Formula  Space group  Case  Theory  Result
Pd5SnSe  P4/mmm  119Sn Mössbauer spectrum  DFT (r2SCAN)  Sn IS vs. CaSnO3 or SnO2 1.50 mm/s; electric quadrupole splitting at the tin nucleus 0.21 mm/s; Vzz(Sn) -2.55 ×10²¹ V/m²; EFG asymmetry (Sn) 0.00
Pt3YSi  P4mm  -  DFT (r2SCAN)  density of states at the Fermi level with spin-orbit coupling 0.46 per eV per atom; binding energy per atom relative to free atoms (SOC included) 5.97 eV atom⁻¹